First-principles data

DFT-r2SCAN run on Pb3CdSn2S6 (P-1, No. 2), neutral lead vacancy defect (VPb) (site 2 of 2), relative to the pure elements, supercell of 36 atoms (remark: doubtful: it includes the strain energy of another functional's geometry) finished: E_form = 1.03 eV
DFT-HSE06 run on Zr7CN6 (C2/m, No. 12), neutral nitrogen vacancy defect (VN) (site 1 of 3), relative to the pure elements, supercell of 42 atoms (remark: doubtful: it includes the strain energy of another functional's geometry) finished: E_form = 3.21 eV
DFT-r2SCAN run on VIr7 (Fm-3m), neutral N interstitial, 32-atom cell, Ir-rich finished: E_form = 2.17 eV
MS1 run on Y2CuSe (R-3m), neutral Cu-on-Y antisite, 28-atom cell, from the pure elements (remark: doubtful: it includes the strain energy of another functional's geometry) finished: E_form = 2.28 eV